DFT results

Within r²SCAN, CuAlGaS₃Br (Cm, #8) is found to have a static dielectric constant of 7.6.
Within vdW-DF2, Ca2LaTaO6 (C2/m) is found to have a hole mass (harmonic mean over directions) of 2.362 m_e.